Task: estimate the PBEsol result for layered hexagonal (held flat) Al0.75Sc0.25N with In on 16.7% of the cation sites (stress-free, one quasi-random Al28Sc12In8N48 cell) (remark: the same calculation in HSE06 missed its lab check).
Answer: theoretical VBM–CBM gap (counting any defect levels) 1.97 eV

Task: estimate the HSE06 on r²SCAN+rVV10 geometries result for w-AlN:In with In at 8.33% of cation sites ((0001) film, biaxial strain ε = +1%, one quasi-random cation arrangement in an Al44In4N48 cell) (remark: this method missed its lab check).
Answer: theoretical VBM–CBM gap (counting any defect levels) 4.62 eV

Task: estimate the HSE06 on r²SCAN+rVV10 geometries result for Pca21-phase Hf0.5Zr0.5O2 doped with 3.12% Al and 3.12% Y (cation-site basis) and containing 1.56% compensating O vacancies (O-site basis) (σ = 0, Hf15Zr15AlYO63 SQS (one configuration), homogeneous P reversal through P4_2/nmc).
Answer: theoretical VBM–CBM gap (at the transition state) 5.54 eV

Task: estimate the HSE06 on r²SCAN+rVV10 geometries result for rutile TiO2 with 2 Ti replaced by Zn and 2 oxygen vacancies in a supercell of 8 formula units (lowest in energy of the arrangements tried, cell shape and volume relaxed, space group P1) (remark: not checked against measurements; the rutile cell is probably only metastable).
Answer: theoretical VBM–CBM gap 4.11 eV

Q: What does r2SCAN give for (Zn, Ge)-codoped w-GaN with Zn on 16.7% and Ge on 16.7% of cation sites (zero stress, one Ga32Zn8Ge8N48 special quasirandom structure (SQS)) (remark: the same calculation in HSE06 missed its lab check)?
A: The theoretical VBM–CBM gap (counting any defect levels) is 1.22 eV.

Task: estimate the HSE06 on r²SCAN+rVV10 geometries result for polar orthorhombic (Pca21) ZrO2 with Lu on 12.5% of the cation sites and Ta on 12.5% of the cation sites (stress-free, one quasi-random Zr24Lu4Ta4O64 cell) (remark: not checked against measurements).
Answer: theoretical VBM–CBM gap (counting any defect levels) 5.17 eV

Task: estimate the HSE06 result for wurtzite AlN:Sc with 50% cation substitution and Sc columns running along the c axis (supercell of Al24Sc24N48, σ_ij = 0 for all components) (remark: this method missed its lab check).
Answer: theoretical VBM–CBM gap (counting any defect levels) 3.86 eV

Q: What does HSE06 on r²SCAN+rVV10 geometries give for antipolar orthorhombic (Pbca) Hf0.5Zr0.5O2 with Dy on 18.8% of the cation sites and compensating vacancies on 4.69% of the O sites (stress-free, one quasi-random Hf13Zr13Dy6O61 cell) (remark: not checked against measurements; the antipolar phase is strongly distorted; a more distorted form of the stress-free antipolar phase is lower; 4f levels left out)?
A: The theoretical VBM–CBM gap (counting any defect levels) is 5.37 eV.

Q: What does DD-PBE0 on r²SCAN+rVV10 geometries give for Ca-substituted perovskite BaZrO3 (4 Ca on Ba sites per 8 formula units) (one quasi-random cell, stress-free, space group Pm) (remark: not checked against measurements)?
A: The theoretical VBM–CBM gap is 5.36 eV.

Q: What does HSE06 on r²SCAN+rVV10 geometries give for Yb-doped zinc-blende AlN (16.7% of cations replaced) (zero stress, one Al40Yb8N48 special quasirandom structure (SQS)) (remark: this method missed its lab check; 4f levels left out)?
A: The theoretical VBM–CBM gap (counting any defect levels) is 4.16 eV.

Task: estimate the HSE06 on r²SCAN+rVV10 geometries result for wurtzite AlN with La on 16.7% of the cation sites, with the dopants filling whole columns along c (stress-free, Al40La8N48 cell, uniform polarization reversal through the layered hexagonal structure).
Answer: theoretical VBM–CBM gap (at the transition state) 2.89 eV

Q: What does r²SCAN+rVV10 give for the P21/c monoclinic phase of HfO2 with Ca dopants at 3.12% of cation sites and charge-neutralizing O vacancies at 1.56% of sites (in-plane cell vectors of the polar phase's (111) plane scaled by -1% biaxial strain, own orientation of lowest energy, one special quasi-random Hf31CaO63 cell) (remark: not checked against measurements; the monoclinic phase is strongly distorted)?
A: The theoretical VBM–CBM gap (counting any defect levels) is 4.29 eV.